Computed values

HSE06 on r2SCAN geometries gives an O atom (neighbours Zn at 1.90 Å (which has 3 O), Zn at 2.03 Å (4 O), In at 2.15 Å (3 O), Zn at 2.19 Å (5 O); 2.53 Å from the defect) at an O vacancy (charge +1; the missing O was bonded to 1 In and 3 Zn; nearest metals In at 1.6 Å, Zn at 1.9 Å, Zn at 2.3 Å, Zn at 2.4 Å and Ga at 3.6 Å) in amorphous InGaZnO<sub>4</sub> cooled from the melt at 270 K/ps (remark: not checked against measurements; a learned potential made the glass; this form is never the stable one in HSE06) an isotropic component of the ¹⁷O hyperfine tensor of -45.3 MHz, a ¹⁷O HFC tensor principal value of least magnitude of -29.2 MHz, a ¹⁷O hyperfine coupling A<sub>yy</sub> (intermediate-magnitude principal value) of -29.6 MHz and a largest-magnitude ¹⁷O A-tensor principal component of -77.2 MHz.